compound & theory & result \\
\hline
lithium iodide (100) (Fm-3m)/Sr3Sn2O7(100) (Cmcm) junction & r2SCAN+rVV10 with HSE06 band edges & valence offset (film less substrate) 2.23 eV; conduction offset (film less substrate) 3.06 eV \\
Fm-3m NaH(100) on Fm-3m CaO(100) & r2SCAN+rVV10 & work of separation 1.04 J/m²; shortest distance across 2.38 Å; interface dipole 0.251 eV \\